First-principles data

[r2SCAN + spin-orbit coupling] Ga2Pd2La (P4/nmm), DFT-r2SCAN optimised crystal structure (remark: a lower, magnetic state may exist): ballistic conductance per area (across the (001) plane) = 0.282 ×10¹⁵ S/m², ballistic conductance per area (across the (100) plane) = 0.684 ×10¹⁵ S/m², ballistic conductance per area (across the (110) plane) = 0.659 ×10¹⁵ S/m², ballistic conductance per area (across the (101) plane) = 0.643 ×10¹⁵ S/m², ballistic conductance per area (across the (111) plane) = 0.636 ×10¹⁵ S/m²
[r2SCAN + spin-orbit coupling] Nb3Si (I-4), DFT-r2SCAN optimised crystal structure: ballistic conductance per area (across the (001) plane) = 0.177 ×10¹⁵ S/m², ballistic conductance per area (across the (100) plane) = 0.233 ×10¹⁵ S/m², ballistic conductance per area (across the (110) plane) = 0.230 ×10¹⁵ S/m², ballistic conductance per area (across the (101) plane) = 0.194 ×10¹⁵ S/m², ballistic conductance per area (across the (111) plane) = 0.201 ×10¹⁵ S/m²
[r2SCAN + spin-orbit coupling] IrYSi (Pnma), geometry optimized at the r²SCAN level, axis convention b < a < c: ballistic conductance per area (across the (111) plane) = 0.270 ×10¹⁵ S/m²
[PBEsol] Ga3Nb5 (I4/mcm), DFT-r2SCAN optimised crystal structure: ballistic conductance per area (across the (001) plane) = 0.449 ×10¹⁵ S/m², ballistic conductance per area (across the (100) plane) = 0.257 ×10¹⁵ S/m², ballistic conductance per area (across the (110) plane) = 0.257 ×10¹⁵ S/m², ballistic conductance per area (across the (101) plane) = 0.432 ×10¹⁵ S/m², ballistic conductance per area (across the (111) plane) = 0.415 ×10¹⁵ S/m²
[HSE06] In2NiCa (Cmcm), crystal structure from r2SCAN, cell edges a, c, b in order of increasing length: ballistic conductance per area (across the (001) plane) = 0.585 ×10¹⁵ S/m², ballistic conductance per area (across the (100) plane) = 0.510 ×10¹⁵ S/m², ballistic conductance per area (across the (010) plane) = 0.386 ×10¹⁵ S/m², ballistic conductance per area (across the (110) plane) = 0.503 ×10¹⁵ S/m², ballistic conductance per area (across the (101) plane) = 0.529 ×10¹⁵ S/m², ballistic conductance per area (across the (011) plane) = 0.547 ×10¹⁵ S/m²
[PBEsol] Cu3Ba2P4 (Ibam), DFT-r2SCAN optimised structure, c0 < a0 < b0: ballistic conductance per area (across the (111) plane) = 0.268 ×10¹⁵ S/m²
[r2SCAN] B20 CoSi (P213) (remark: not checked against measurements): ballistic conductance per area (across the (001) plane) = 0.0653 ×10¹⁵ S/m², ballistic conductance per area (across the (110) plane) = 0.0657 ×10¹⁵ S/m², ballistic conductance per area (across the (111) plane) = 0.0671 ×10¹⁵ S/m², ballistic conductance per area (mean over all planes) = 0.0659 ×10¹⁵ S/m²
[PBEsol] KAu4In2 (I4/mcm), r2SCAN structure: ballistic conductance per area (across the (001) plane) = 0.573 ×10¹⁵ S/m², ballistic conductance per area (across the (100) plane) = 0.298 ×10¹⁵ S/m², ballistic conductance per area (across the (110) plane) = 0.288 ×10¹⁵ S/m², ballistic conductance per area (across the (101) plane) = 0.476 ×10¹⁵ S/m², ballistic conductance per area (across the (111) plane) = 0.430 ×10¹⁵ S/m²
[r2SCAN + spin-orbit coupling] AuLa (Cmcm), crystal structure from r2SCAN, cell edges a, c, b in order of increasing length: ballistic conductance per area (across the (001) plane) = 0.392 ×10¹⁵ S/m², ballistic conductance per area (across the (100) plane) = 0.425 ×10¹⁵ S/m², ballistic conductance per area (across the (010) plane) = 0.391 ×10¹⁵ S/m², ballistic conductance per area (across the (110) plane) = 0.433 ×10¹⁵ S/m², ballistic conductance per area (across the (101) plane) = 0.447 ×10¹⁵ S/m², ballistic conductance per area (across the (011) plane) = 0.392 ×10¹⁵ S/m²
[PBEsol] AlPt2 (Pnma), geometry optimized at the r²SCAN level, axis convention b < a < c: ballistic conductance per area (across the (111) plane) = 0.468 ×10¹⁵ S/m²
[r2SCAN + spin-orbit coupling] CuLuAs2 (P4/nmm), DFT-r2SCAN optimised crystal structure: ballistic conductance per area (across the (001) plane) = 0.0835 ×10¹⁵ S/m², ballistic conductance per area (across the (100) plane) = 0.508 ×10¹⁵ S/m², ballistic conductance per area (across the (110) plane) = 0.435 ×10¹⁵ S/m², ballistic conductance per area (across the (101) plane) = 0.473 ×10¹⁵ S/m², ballistic conductance per area (across the (111) plane) = 0.420 ×10¹⁵ S/m²
[PBEsol] TaInS2 (P63/mmc), DFT-r2SCAN optimised crystal structure (remark: without dispersion, so weakly bound layers or chains may lie too far apart): ballistic conductance per area (across the (0001) plane) = 0.216 ×10¹⁵ S/m², ballistic conductance per area (across the (10-10) plane) = 0.353 ×10¹⁵ S/m², ballistic conductance per area (across the (11-20) plane) = 0.349 ×10¹⁵ S/m², ballistic conductance per area (across the (10-11) plane) = 0.357 ×10¹⁵ S/m²
[PBEsol] Al3Hf2 (Fdd2), DFT-r2SCAN optimised structure, c0 < a0 < b0: ballistic conductance per area (across the (001) plane) = 0.494 ×10¹⁵ S/m², ballistic conductance per area (across the (100) plane) = 0.380 ×10¹⁵ S/m², ballistic conductance per area (across the (010) plane) = 0.327 ×10¹⁵ S/m², ballistic conductance per area (across the (110) plane) = 0.356 ×10¹⁵ S/m², ballistic conductance per area (across the (101) plane) = 0.460 ×10¹⁵ S/m², ballistic conductance per area (across the (011) plane) = 0.473 ×10¹⁵ S/m²
[HSE06] CoReB (Pnma), geometry optimized at the r²SCAN level, axis convention b < a < c: ballistic conductance per area (across the (001) plane) = 0.473 ×10¹⁵ S/m², ballistic conductance per area (across the (100) plane) = 0.353 ×10¹⁵ S/m², ballistic conductance per area (across the (010) plane) = 0.655 ×10¹⁵ S/m², ballistic conductance per area (across the (110) plane) = 0.592 ×10¹⁵ S/m², ballistic conductance per area (across the (101) plane) = 0.413 ×10¹⁵ S/m², ballistic conductance per area (across the (011) plane) = 0.617 ×10¹⁵ S/m²
[r2SCAN + spin-orbit coupling] Pt4Lu3 (R-3), DFT-r2SCAN optimised crystal structure: ballistic conductance per area (across the (0001) plane) = 0.293 ×10¹⁵ S/m², ballistic conductance per area (across the (10-10) plane) = 0.273 ×10¹⁵ S/m², ballistic conductance per area (across the (11-20) plane) = 0.275 ×10¹⁵ S/m², ballistic conductance per area (across the (10-11) plane) = 0.292 ×10¹⁵ S/m²
[r2SCAN] Cu8BaAs4 (I4/m), DFT-r2SCAN optimised crystal structure: ballistic conductance per area (across the (001) plane) = 0.468 ×10¹⁵ S/m², ballistic conductance per area (across the (100) plane) = 0.234 ×10¹⁵ S/m², ballistic conductance per area (across the (110) plane) = 0.239 ×10¹⁵ S/m², ballistic conductance per area (across the (101) plane) = 0.453 ×10¹⁵ S/m², ballistic conductance per area (across the (111) plane) = 0.438 ×10¹⁵ S/m²
[r2SCAN + spin-orbit coupling] GaVNi2 (Fm-3m), DFT-r2SCAN optimised crystal structure (remark: the lattice has imaginary phonons at 295 K in one or more functionals): ballistic conductance per area (across the (001) plane) = 0.650 ×10¹⁵ S/m², ballistic conductance per area (across the (110) plane) = 0.666 ×10¹⁵ S/m², ballistic conductance per area (across the (111) plane) = 0.690 ×10¹⁵ S/m²
[PBEsol] Sr10Al4Si6O (Immm), r2SCAN structure, axes a < b < c: ballistic conductance per area (across the (111) plane) = 0.126 ×10¹⁵ S/m²
[HSE06] Zr2Al3 (Fdd2), r2SCAN structure, axes c < a < b: ballistic conductance per area (across the (001) plane) = 0.473 ×10¹⁵ S/m², ballistic conductance per area (across the (100) plane) = 0.351 ×10¹⁵ S/m², ballistic conductance per area (across the (010) plane) = 0.299 ×10¹⁵ S/m², ballistic conductance per area (across the (110) plane) = 0.330 ×10¹⁵ S/m², ballistic conductance per area (across the (101) plane) = 0.434 ×10¹⁵ S/m², ballistic conductance per area (across the (011) plane) = 0.450 ×10¹⁵ S/m²
[r2SCAN + spin-orbit coupling] buckhornite (AuBiPb2Te2S3), crystal structure from r2SCAN, cell edges a, c, b in order of increasing length (remark: without dispersion, so weakly bound layers or chains may lie too far apart): ballistic conductance per area (across the (111) plane) = 0.103 ×10¹⁵ S/m²
[TASK] Mg (Im-3m) (remark: not checked against measurements; the lattice has imaginary phonons at 295 K in one or more functionals): ballistic conductance per area (across the (001) plane) = 0.635 ×10¹⁵ S/m², ballistic conductance per area (across the (110) plane) = 0.663 ×10¹⁵ S/m², ballistic conductance per area (across the (111) plane) = 0.672 ×10¹⁵ S/m², ballistic conductance per area (mean over all planes) = 0.664 ×10¹⁵ S/m²
[HSE06] Rh8Sr3B6 (Fmmm), crystal structure from r²SCAN, cell edges a, b, c in order of increasing length: ballistic conductance per area (across the (111) plane) = 0.299 ×10¹⁵ S/m²
[HSE06] A15 AlMo3 (Pm-3n), DFT-r2SCAN optimised crystal structure: ballistic conductance per area (across the (001) plane) = 0.574 ×10¹⁵ S/m², ballistic conductance per area (across the (110) plane) = 0.498 ×10¹⁵ S/m², ballistic conductance per area (across the (111) plane) = 0.513 ×10¹⁵ S/m²
[HSE06] δ-YH2 (Fm-3m), r2SCAN structure: ballistic conductance per area (across the (001) plane) = 0.458 ×10¹⁵ S/m², ballistic conductance per area (across the (110) plane) = 0.494 ×10¹⁵ S/m², ballistic conductance per area (across the (111) plane) = 0.524 ×10¹⁵ S/m²